Crystal & Space group & Case & Theory & Remark & Surface energy [J/m2] \\
\hline
BeSnAsP & Cc & (100) surface & DFT-r2SCAN & may be polar & 0.93 \\
MoAgSbS & P63mc & (10-10) surface & r2SCAN+rVV10 & - & 1.06 \\
O18 Sc6 Sr7 Ti1(10-10) slab & R-3 & - & DFT-r2SCAN & - & 1.29 \\
MgBeSi2 & P42/nmc & (110) surface & DFT-r2SCAN & - & 0.70 \\
Sr2Al2HfO7 & P-421m & (001) surface & DFT-r2SCAN & - & 1.10 \\
Ga2 Ge1 S1(103) slab & I-42d & - & r2SCAN+rVV10 & - & 0.90 \\
K2AuBi & Cmcm & (310) surface & r2SCAN+rVV10 & - & 0.34 \\
Fe2 Mo1 Ru3(0001) slab & R-3m & - & DFT-r2SCAN & - & 2.42 \\
Al4 Cu1 Ni3(110) slab & P4/mmm & no spin & DFT-r2SCAN & - & 1.60 \\
Ho2In3 & P4/m & (100) surface & DFT-r2SCAN & - & 1.01 \\
Be1 Cu3 Te4(116) slab & I-42m & - & r2SCAN+rVV10 & perhaps lowered by a distortion & 0.56 \\
Zr3Co3GaSi2 & Pnma & (111) surface & DFT-r2SCAN & - & 2.09 \\
Al2BiP & I-42d & (102) surface & r2SCAN+rVV10 & - & 0.79 \\
Mn2 Si2 Y1(105) slab & I4/mmm & - & DFT-r2SCAN & - & 1.76 \\
N2 W1 Zr1(111) slab & Pnma & - & DFT-r2SCAN & - & 2.07 \\
Mg3 Na2 Pb2(101) slab & P-42c & - & DFT-r2SCAN & - & 0.45 \\